As measured, BeO (P63mc) has an electron affinity of 1.5 eV. We ran r2SCAN+rVV10 on BeO(110) surface (Pm-3n) and found that its χ (semilocal DFT) is 1.86 eV and its E_vac − E_VBM (semilocal DFT) is 7.51 eV.

We ran HSE06 on Ga2SnO4 (P-62c) and found that its computed band gap Eg is 3.41 eV.